Computed values

[r2SCAN+rVV10] a single Co adatom on one layer of pseudomorphic Au on Ru(0001) (remark: the added element's arrangement is assumed): nearest-neighbor Au distance at the lowest-energy site = 2.55 Å, adatom z coordinate at its ground-state site, with the clean surface's topmost atom at z = 0 = 2.00 Å, net atomic charge from Bader analysis at the most stable site = 0.45 e, unsigned Hirshfeld spin moment of the adatom in its ground-state adsorption site = 2.17 μB, energy in the hcp hollow less that in the fcc hollow = 0.035 eV